First-principles data

An N atom (in a molecule with no bond to the surface; bonded to 2 C and Zr; one of 4 alike) of intact adsorbed Zr(NEtMe)4 on α-cristobalite SiO2(101) with 4.9 single silanols per nm² (coverage 0.61 per nm²) was studied in r²SCAN ΔSCF on r²SCAN+rVV10 geometries (remark: its lab check passed, but had no case like this; at best metastable, as a reacted form is lower), where its core-level N 1s binding energy (from the vacuum level of the adsorbate-free surface, calibrated to one measured line) equals 402.93 eV.